Within PBEsol on HSE06 geometries, C on O's site next to Hf on Zr's site in monoclinic ZrO2 in P21/c (charge -1, spin 1/2, on the O site with 4 Zr at a mean 2.21 Å, about C1 symmetry, nucleus: Hf with 6 O at 2.08 to 2.25 Å and 1 C at 2.23 Å, part of the defect, 2.23 Å from the atom with the most spin) (remark: this charge is never the stable one) is found to have a net spin on the atom (in its Voronoi cell) of 0.001 electrons.

A nitrogen dopant on an oxygen site next to a missing oxygen atom in A-lanthanum oxide (charge 0, spin 1/2, on the O site with 6 La at a mean 2.73 Å and the O site with 4 La at a mean 2.39 Å, about Cs symmetry, nucleus: La with 7 O at 2.35 to 2.75 Å, 3.82 Å from the atom with the most spin, mean of 2 alike) was studied in HSE, where its net spin on the atom (in its Voronoi cell) equals 0.001 electrons.

Within DD-PBE0 on HSE06 geometries, a tin dopant on a germanium site next to a missing silicon atom in zinc-blende Si₀.₅Ge₀.₅ (an ordered alloy, charge -1, spin 1/2, about Cs symmetry, nucleus: Si with 4 Ge at 2.40 to 2.46 Å, 4.54 Å from the atom with the most spin) (remark: sensitive to the k-mesh) is found to have a net spin on the atom (in its Voronoi cell) of -0.005 electrons.

An iridium dopant on an aluminum site in aluminum nitride (AlN) (charge +1, spin 1/2, about C1 symmetry, nucleus: Ir with 4 N at 1.97 to 2.06 Å, part of the defect and with the most spin) was studied in DD-PBE0 on HSE06 geometries, where its net spin on the atom (in its Voronoi cell) equals 0.569 electrons.

Within r²SCAN on HSE06 geometries, Si on B's site next to Si on B's site in h-BN in P63/mmc (at the measured lattice, charge +1, spin 1/2, about C1 symmetry, nucleus: Si with 3 N at 1.69 to 1.71 Å, part of the defect and with the most spin) is found to have a net spin on the atom (in its Voronoi cell) of 0.596 electrons.

F on O's site next to La on Hf's site in monoclinic HfO2 in P21/c (charge -1, spin 1/2, on the O site with 3 Hf at a mean 2.08 Å, about C1 symmetry, nucleus: Hf with 7 O at 2.07 to 2.25 Å, 3.17 Å from the atom with the most spin) was studied in DD-PBE0 on HSE06 geometries (remark: this charge is never the stable one), where its net spin on the atom (in its Voronoi cell) equals 0.175 electrons.

Within PBEsol on HSE06 geometries, the iridium interstitial in 4H-silicon carbide in P6₃mc (4H polytype, charge 0, spin 1/2, about C1 symmetry, nucleus: Si with 4 C at 1.80 to 1.89 Å, 5.38 Å from the atom with the most spin) is found to have a net spin on the atom (in its Voronoi cell) of 0.007 electrons.

Within DD-PBE0 on HSE06 geometries, a hafnium dopant on an aluminum site next to the hydrogen interstitial in θ-alumina in C2/m (charge -1, spin 1/2, on the Al site with 6 O at a mean 1.93 Å, about Cs symmetry, nucleus: Hf with 1 H at 1.96 Å and 6 O at 2.03 to 2.30 Å, part of the defect and with the most spin) is found to have a net spin on the atom (in its Voronoi cell) of 0.361 electrons.

A silicon-on-hafnium antisite next to a missing hafnium atom in hafnon (hafnium silicate) (charge -1, spin 1/2, about C1 symmetry, nucleus: Hf with 8 O at 1.98 to 2.36 Å, 2.36 Å from the atom with the most spin) was studied in HSE, where its net spin on the atom (in its Voronoi cell) equals -0.008 electrons, its net p spin on the atom (in its PAW sphere) equals -0.001 electrons and its net d spin on the atom (in its PAW sphere) equals -0.008 electrons.

Within HSE, a substitutional arsenic impurity next to a substitutional selenium impurity in silicon (Si) (charge 0, spin 1/2, about C3v symmetry, nucleus: Si with 3 Si at 2.33 to 2.34 Å and 1 Se at 2.41 Å, with the most spin, mean of 3 alike) (remark: probably depends on the cell's size) is found to have a net spin on the atom (in its Voronoi cell) of 0.107 electrons, a net s spin on the atom (in its PAW sphere) of 0.004 electrons and a net p spin on the atom (in its PAW sphere) of 0.036 electrons.

Within r²SCAN on HSE06 geometries, Sc on Si's site in Si2N2O in Cmc21 (charge +1, spin 1, about C1 symmetry, nucleus: Si with 1 O at 1.59 Å and 3 N at 1.70 to 1.73 Å, 4.38 Å from the atom with the most spin) is found to have a net spin on the atom (in its Voronoi cell) of -0.009 electrons.

Within r²SCAN on HSE06 geometries, a nitrogen dopant on a phosphorus site next to a missing indium atom in indium phosphide (InP) (charge -2, spin 1/2, about Cs symmetry, nucleus: P with 4 In at 2.56 to 2.58 Å, 4.06 Å from the atom with the most spin, mean of 2 alike) is found to have a net spin on the atom (in its Voronoi cell) of 0.043 electrons.

Within PBEsol on HSE06 geometries, a tungsten dopant on a hafnium site next to the oxygen self-interstitial in ordered Hf₀.₅Zr₀.₅O₂ in Pc (polar orthorhombic phase, Hf and Zr in alternate (001) planes, charge -2, spin 1, about C1 symmetry, nucleus: Zr with 8 O at 2.06 to 2.87 Å, 3.51 Å from the atom with the most spin) is found to have a net spin on the atom (in its Voronoi cell) of 0.009 electrons.

Within PBEsol on HSE06 geometries, a cadmium dopant on a gallium site next to a cadmium dopant on a gallium site in gallium nitride (GaN) (charge -1, spin 1/2, about Cs symmetry, nucleus: Cd with 4 N at 2.15 to 2.19 Å, part of the defect, 2.19 Å from the atom with the most spin, the higher in isotropic coupling's size of 2 such) is found to have a net spin on the atom (in its Voronoi cell) of 0.037 electrons.

Within r²SCAN on HSE06 geometries, Pd on Si's site in β-Si3N4 in P63/m (charge -2, spin 1, about Cs symmetry, nucleus: Si with 4 N at 1.66 to 1.75 Å, 3.19 Å from the atom with the most spin, mean of 2 alike) is found to have a net spin on the atom (in its Voronoi cell) of 0.013 electrons.

Al on C's site next to Mg on C's site in C in Fd-3m (charge 0, spin 1/2, about Cs symmetry, nucleus: C with 4 C at 1.51 to 1.55 Å, 1.51 Å from the atom with the most spin, mean of 2 alike) was studied in r²SCAN on HSE06 geometries, where its net spin on the atom (in its Voronoi cell) equals 0.000 electrons.